* ZrSb (Cmcm), (010) surface, 15.6 Å film: PBEsol electronic density of states near the Fermi level (within about 0.2 eV) 0.726 states/eV per atom